Simulation summary

compound & case & method & remark & result \\
\hline
GaMe adsorbed on hydroxylated α-Al2O3(0001), with 15.3 bridging OH per nm² & coverage 0.73 per nm², intact & r2SCAN+rVV10 & - & shortest Ga(adsorbate)-O(surface) bond length 2.21 Å; largest adsorption-induced change in Ga-C bond length 0.022 Å; largest adsorption-induced change in C-H bond length 0.003 Å \\
Ga(tBu)3 adsorbed on α-cristobalite SiO2(101) with 4.9 single silanols per nm² & associative (non-dissociative) adsorption at 0.61 nm⁻² & r2SCAN+rVV10 & - & shortest Ga(adsorbate)-O(surface) bond length 2.25 Å; largest adsorption-induced change in Ga-C bond length 0.017 Å \\
GaCl$_3$ adsorbed on the Ir(111)(2×2)-O surface with O in fcc hollows at 1/4 ML & associative (non-dissociative) adsorption at 0.98 nm⁻² & vdW-DF2 & at best metastable, as a reacted form is lower in r2SCAN+rVV10 & shortest Ga(adsorbate)-O(surface) bond length 1.99 Å \\